Computed values

polar orthorhombic (Pca21) Hf0.5Zr0.5O2 with Ti on 3.12% of the cation sites, stress-free, one quasi-random Zr16Hf15TiO64 cell by r2SCAN+rVV10 (remark: not checked against measurements) => ⟨ε_∞⟩ 4.97
amorphous InGaZnO4, O atom (bonded to 1 In, 1 Ga and 2 Zn at 1.82 to 2.20 Å), defect-free, quenched sample 7 by HSE06 on r2SCAN geometries (remark: such values missed their lab check; a learned potential made the glass) => nuclear quadrupole coupling constant C_Q of ¹⁷O 3.41 MHz
HfN (Fm-3m), interstitial F, most stable site, F next to 4 Hf and 4 N, F taken from F2 gas by PBEsol on rescaled r2SCAN geometries (remark: not checked against measurements) => dissolution energy neglecting zero-point vibrations 0.56 eV, solution energy including r2SCAN zero-point energy 0.63 eV
monoclinic hafnium(IV) oxide, C–H complex (C_O–Hᵢ), charge 0, spin 1/2, on the O site with 3 Hf at a mean 2.08 Å, about C1 symmetry, nucleus: O with 4 Hf at 2.12 to 2.25 Å, 2.62 Å from the atom with the most spin by HSE (remark: this charge is never the stable one) => isotropic hyperfine parameter a for ¹⁷O -7.48 MHz, anisotropic part b of the ¹⁷O hyperfine interaction (A∥ = a_iso + 2b) -3.74 MHz, eQV_zz/h at the ¹⁷O nucleus -0.68 MHz, EFG asymmetry (V_xx − V_yy)/V_zz 0.53, spin density integrated over the atom's Voronoi cell 0.022 electrons, N_s↑ − N_s↓ in the atom's PAW sphere 0.001 electrons
amorphous HfO₂ on an amorphous Al₂O₃ substrate, O atom (bonded to 1 Al at 1.75 Å and 2 Hf at 2.01 to 2.56 Å; 3.1 Å from the defect's centre; 1.3 Å into the amorphous Al2O3 from the interface) at an O vacancy (charge 0; 0.5 Å into the amorphous Al2O3 from the interface) in a stack by HSE06 ΔSCF (remark: atoms' shifts narrowly missed their lab check; one small model of the interface; the band offset between the layers probably has the wrong sign) => O 1s XPS peak shift toward higher binding energy from the average position inside the amorphous HfO₂ before the defect is introduced 0.07 eV
clean Cu(111) surface, reaction Hf(NMe2)4 → C8H23HfN4* + H* (by C-H scission; Hf(NMe2)4 = tetrakis(dimethylamido)hafnium) at a full inhibitor layer of pyridine (bound by pyridine → C5H4N* + ½ H2; 4.7 per nm²), 1.48 nm² surface unit cell by rev-vdW-DF2//r2SCAN+rVV10 (remark: not checked against measurements; the inhibitors move aside, over an unknown barrier) => energy of the transition state with respect to the separated reactants 2.19 eV, activation barrier relative to the adsorbed state 2.74 eV
dissociation of adsorbed OH into adsorbed H and O on Rh(111) with 6.0 preadsorbed CH₃C per nm², 1.01 nm² surface supercell by r2SCAN+rVV10//rev-vdW-DF2 (remark: the same calculation in rev-vdW-DF2 missed its lab check on clean surfaces' barriers; the slab's lower magnetic state isn't used) => E_a from the adsorbed reactant 1.00 eV, reverse E_a relative to isolated adsorbed products 1.25 eV, TS energy shift, covered minus clean surface, gas-referenced 0.11 eV
CH₃O/NiSi(111), Ni/Si-terminated surface, 1.16 nm² surface supercell by optB88-vdW//rev-vdW-DF2 (remark: not checked against measurements; the surface itself rearranges; may be far too high, as forms that rebuild the surface were set aside) => mean formation energy per adsorbate at 11.2 per nm², referenced to CH₄(g), H₂O(g) and H₂(g) 0.50 eV